First-principles data

crystal  symmetry  system  method  remark  result
gaseous Mo(CH3)Br3  -  -  ωB97M-V//ωB97X-D3(BJ)  -  ground-state spin multiplicity 3
cubic Y<sub>2</sub>O<sub>3</sub>  -  Si<sub>Y</sub>–Al<sub>Y</sub>, charge +1, on the Y site with 6 O at 2.28 Å and the Y site with 6 O at 2.25 to 2.33 Å, atom: O with 1 Si at 1.66 Å and 2 Y at 2.42 to 2.47 Å, 1.7 Å from the defect  r²SCAN ΔSCF  such values missed their lab check  O 1s core-level shift (CLS) referenced to the ideal bulk crystal 0.80 eV; initial-state term of ΔE<sub>B</sub>(O 1s) (defective minus perfect crystal) 0.42 eV; final-state term of the O 1s CLS (referenced to the defect-free bulk) 0.38 eV
wurtzite AlN  -  Zn<sub>Al</sub>–Si<sub>Al</sub>, charge +1, spin 1/2, about C1 symmetry  r²SCAN on HSE06 geometries  -  total spin population on the Al atoms 0.00 electrons; total spin population on the N atoms 0.94 electrons; total spin population on the Si atoms 0.00 electrons; total spin population on the Zn atoms 0.06 electrons
4H-SiC  P63mc  Ge on Si's site next to a vacancy of C, on the hexagonal site of Si and the quasi-cubic site of C, net spin 1 μB at charge +1 and 0 μB at charge 0  DFT-r2SCAN  such energies were too low in their lab check  classical (Franck-Condon) emission energy for radiative electron capture at charge +1 0.60 eV; vertical absorption energy for exciting an electron from the defect at charge 0 to the conduction band 1.84 eV; vertical PL energy, valence band hole captured by the defect at q = 0 0.76 eV; vertical photoionization energy for hole emission from charge state +1 2.01 eV
amorphous gallium zinc oxide with an atomic Ga:Zn ratio of 2:1  -  O atom (bonded to 2 Ga and 1 Zn; 2.99 Å from the defect) at an O vacancy holding one H (charge -1; as H on metal; the missing O was bonded to 3 Ga; nearest metals Ga at 1.6 Å, Ga at 1.7 Å, Ga at 2.2 Å, Zn at 3.3 Å and Ga at 3.5 Å)  DFT-r2SCAN  not checked against measurements; a learned potential made the glass; metals trap two of the electrons; without the cell's charged background, about 0.2 eV higher per unit of positive charge; with the core hole its sign may differ  initial-state O 1s core-level shift (CLS) from the mean O binding energy in the defect-free film -0.18 eV; initial-state oxygen 1s core-electron binding energy minus that of the same atom without the defect -0.28 eV
single H₂O (molecular or dissociated into 2 OH) in a-InGaO (In:Ga = 1:5)  -  at a site beside a void where it rests at charge 0 as two hydroxyls, with O bonded to Ga at 1.94 Å, In at 2.18 Å, In at 2.62 Å, and O bonded to Ga at 2.06 Å, In at 2.15 Å  DFT-HSE06  a learned potential made the glass; not checked against measurements, and a related check on crystals missed; one site in one model; includes a lasting rearrangement of the glass  relative energy of the two-OH form (intact molecule taken as zero) -0.31 eV
2H-MoS2 (P63/mmc) with C on 2.08% of the S sites (7.7×10²⁰ cm⁻³)  -  bulk layered crystal, periodic array of neutral dopants, at the undoped r2SCAN+rVV10 lattice, no spin-orbit coupling  HSE06 on r²SCAN+rVV10 geometries  not checked against measurements  change in energy on doping of the lowest level arising from the conduction band edge splitting 0.029 eV; spectral weight of the lowest sublevel of the split CBM 64 %; dopant-induced shift of the second-lowest CBM sublevel 0.102 eV; spectral weight of the first excited sublevel of the split conduction band minimum (CBM) 18 %; change in energy on doping of the third-lowest component of the split conduction band edge 0.342 eV; spectral weight of the third-lowest component of the split conduction band edge 8 %
a-GeO<sub>2</sub>  -  one NH3 molecule, at one cell's bottleneck, centred 2.81 Å from the nearest atom of the undisturbed glass, closest contact H to O 2.24 Å, at the transition state  r²SCAN+rVV10  a learned potential made the glass; one of the path's saddles is unconfirmed, so the barrier may be too low; a lower path may be missing  Bader charge q<sub>mol</sub> of the molecule 0.02 e; longest intramolecular bond length 1.021 Å; greatest distance moved by any atom of the glass 0.24 Å; glass-network distortion energy ΔE<sub>dist</sub> 0.06 eV
an O vacancy near the interface of Al2O3 on As-terminated GaAs(001)  -  4.0 Å into the amorphous Al2O3 from interface 1, the upper As-terminated (001) face of GaAs against Al2O3, at a site bonded to 3 Al  TASK  one site in one model; a metastable level in HSE06; not converged with the cell's size; a lower structure may be missing; the same calculation in HSE06 missed its lab check  E<sub>t</sub> − E<sub>v</sub> (+2/+1), GaAs 0.46 eV
OH-terminated α-Al<sub>2</sub>O<sub>3</sub>(0001) with a bridging-OH coverage of 15.3 per nm²  -  reaction O-H* + [Cu(iPr-amd)]2 → O-Cu2(iPr-amd)* + HiPr-amd (first ligand exchange; iPr-amd = N,N'-diisopropylacetamidinato), 1.37 nm² cell  ωB97M-V//r²SCAN+rVV10  not checked against measurements  adsorption energy before reaction (negative if bound) -1.89 eV; energy of reaction between isolated reactants and isolated products -0.04 eV; overall reaction energy at the best site found, separated reactants to separated products -0.16 eV; reaction energy excluding product desorption (separated reactants to adsorbed products) -0.78 eV; E<sub>des</sub> (product) 0.74 eV
β-Ga2O3  C2/m  Mg on Ga's site next to Sn on Ga's site, charge 0, on the Ga site with 6 O at 1.94 to 2.07 Å  DFT-r2SCAN  -  mean Bader charge on 3 O atoms at 3.4 Å from the defect centre -1.32 e; q<sub>Bader</sub>(Ga) for one atom 4.0 Å from the defect center 2.00 e; q<sub>Bader</sub>(Ga) for one atom 4.5 Å from the defect center 2.00 e; q<sub>Bader</sub>(Ga) for one atom 4.7 Å from the defect center 2.00 e
InP  F-43m  recoiling In atom, bonded to 4 P, 144-atom cell at 0 K, kicked about 3° off [-1-1-1], 68° from pointing at a bonded neighbour, on a line that passes 2.2 Å from the P atom 4.4 Å ahead, one trajectory after a recoil of 10.9 eV  r²SCAN molecular dynamics  may be off, as a trajectory didn't conserve energy well  potential energy relative to the perfect crystal at 7.84 fs 0.34 eV; potential energy relative to the perfect crystal at 10.51 fs 0.54 eV; potential energy relative to the perfect crystal at 15.94 fs 0.97 eV; potential energy relative to the perfect crystal at 24.31 fs 1.61 eV; potential energy relative to the perfect crystal at 33.02 fs 2.32 eV; potential energy relative to the perfect crystal at 51.96 fs 4.20 eV